Calculated properties

We ran rev-vdW-DF2 on r2SCAN+rVV10 geometries on one triplet O2 molecule in amorphous SiO_x network with stoichiometry x = 1.5 (represented by Si44O66) (remark: not checked against measurements; the glass is a bond-switching model; the search can miss sites where the gas takes an electron or reacts) and found that its incorporation energy at the lowest-energy site (relative to the isolated gas species, negative if bound, median of 5 supercells) is -0.24 eV. We ran r2SCAN+rVV10 on one N2 molecule in amorphous phase of HfAl2O5 (remark: not checked against measurements; a learned potential made the glass; for the intact gas, which may also react with the glass; in some cells counted from a lower form of the glass) and found that its incorporation energy at the lowest-energy site (relative to the isolated gas species, negative if bound, median of 5 supercells) is 0.81 eV and its median solution energy over 5 cells with zero-point correction (most favourable site in each, relative to the free gas, negative if bound) is 0.88 eV. We ran r2SCAN+rVV10 on one H2 molecule in amorphous Na2Si2O5 (remark: not checked against measurements; a learned potential made the glass) and found that its incorporation energy at the lowest-energy site (relative to the isolated gas species, negative if bound, median of 5 supercells) is -0.17 eV and its median solution energy over 5 cells with zero-point correction (most favourable site in each, relative to the free gas, negative if bound) is -0.03 eV. We ran rev-vdW-DF2 on r2SCAN+rVV10 geometries on one triplet O2 molecule in amorphous phase of Y2O3 (remark: not checked against measurements; a learned potential made the glass; the search can miss sites where the gas takes an electron or reacts; in some cells counted from a lower form of the glass, or the gas is partly an ion, which semilocal DFT favours, or some of the gas's spin passes to the glass, or another electronic state may be lower) and found that its incorporation energy at the lowest-energy site (relative to the isolated gas species, negative if bound, median of 5 supercells) is 0.01 eV. We ran r2SCAN+rVV10 on one H2O molecule in amorphous CaMgSi2O6 (remark: not checked against measurements; a learned potential made the glass; for the intact gas, which may also react with the glass) and found that its incorporation energy at the lowest-energy site (relative to the isolated gas species, negative if bound, median of 5 supercells) is -1.28 eV and its median solution energy over 5 cells with zero-point correction (most favourable site in each, relative to the free gas, negative if bound) is -1.18 eV. We ran rev-vdW-DF2 on r2SCAN+rVV10 geometries on one H2 molecule in amorphous phase of SnO2 (remark: not checked against measurements; a learned potential made the glass; for the intact gas, which may also react with the glass) and found that its incorporation energy at the lowest-energy site (relative to the isolated gas species, negative if bound, median of 5 supercells) is 0.31 eV. When one HF molecule in amorphous phase of GeO2 is calculated with PBE0-D3(BJ) on r2SCAN+rVV10 geometries (remark: not checked against measurements; a learned potential made the glass), the incorporation energy at the lowest-energy site (relative to the isolated gas species, negative if bound, median of 5 supercells) is -0.50 eV. When one Ar atom in amorphous phase of WO3 is calculated with r2SCAN on r2SCAN+rVV10 geometries (remark: not checked against measurements; a learned potential made the glass; its cells are open ones, with large voids; in some cells counted from a lower form of the glass), the incorporation energy at the lowest-energy site (relative to the isolated gas species, negative if bound, median of 3 supercells) is -0.08 eV.